With r2SCAN meta-GGA, we obtain for GaSc2P3 (P-6m2) a density of states within about 0.2 eV of the Fermi level of 0.204 states/eV per atom. Calculations on AgPt (P63/mmc) with DFT (PBE) yield a density of states within about 0.2 eV of the Fermi level of 0.392 states/eV per atom and a mean Fermi velocity of 8.587 10⁵ m/s.